Calculated properties

We ran hybrid DFT (HSE06) on tetragonal As₂Ga₄GeSe in I-42m, #121 and found that its calculated band gap is 1.2 eV.
We ran DFT (LDA) on Ba2RhTaO6 in Fm-3m and found that its calculated band gap is 1.0 eV.
When Mg2ZnO3 in P4/nmm (+3% uniaxial strain along [100]) is calculated with DFT (PBEsol), the calculated band gap is 2.2 eV.
We ran hybrid DFT (HSE06) on rhombohedral Br₆Li₂RbSb in R-3, #148 and found that its calculated band gap is 3.7 eV.
We ran HSE06+D3(BJ) on Ga4Al4TeSe7 in P3m1 (-2% uniaxial strain along [11-20]) and found that its calculated band gap is 0.9 eV.
We ran optB86b-vdW on orthorhombic Cd₅STe₄ in Imm2, #44 and found that its calculated band gap is 0.4 eV.
When cubic CHf₃Mg in Pm-3m, #221 (fixed MgTi₃C cell) is calculated with BLYP, the calculated band gap is 0.0 eV.
We ran hybrid DFT (HSE06) on orthorhombic CdSe₂Te₆Zn₇ in Pmm2, #25 ((010)-plane biaxial strain: -1.6%) and found that its calculated band gap is 1.9 eV.
We ran HSE12s on orthorhombic CSi₅Sn₂ in Cmm2, #35 and found that its calculated band gap is 0.0 eV.
When tetragonal As₇Ga₈Sb in P-4m2, #115 (fixed In₈As₇Sb cell) is calculated with LAK, the calculated band gap is 0.0 eV.
When rhombohedral Al₄As₃BBi₂ in R3m, #160 (fixed Al₄BAs₃Sb₂ cell) is calculated with HSE12, the calculated band gap is 0.0 eV.
We ran HSE12s on tetragonal Cu₂InRh₃ in P4/mmm, #123 and found that its calculated band gap is 0.0 eV.
We ran hybrid DFT (HSE06) on monoclinic Ba₂I₆Sn in C2/m, #12 and found that its calculated band gap is 2.9 eV.
We ran hybrid DFT (HSE06) on BeCuAgGeSe4 in I-4 and found that its calculated band gap is 0.8 eV.
When monoclinic Ge₂P₃SbZn₂ in C2, #5 is calculated with DFT (LDA), the calculated band gap is 0.7 eV.
We ran hybrid DFT (HSE06) on tetragonal BMgN₂Na in I-4m2, #119 (uniaxial strain ∥ [001]: -2.25%, transverse dimensions constant) and found that its calculated band gap is 3.0 eV.